Computed values

compound; space group; method; result
Ca2 Ge3 La1 Pd1 Pt2; Amm2; PET-OMat-S (machine-learned potential); "shear modulus (Hill average) 34.06 GPa; Young's modulus (Hill average) 90.12 GPa; Poisson's ratio (Hill average) 0.323; longitudinal speed of sound in a polycrystal 3.956 km/s; transverse speed of sound in a polycrystal 2.023 km/s; elastic Debye temperature 245.8 K"
Ag1 As1 K2 S3 Se1; Cm; PBEsol; median energy of the optical transitions 4.676 eV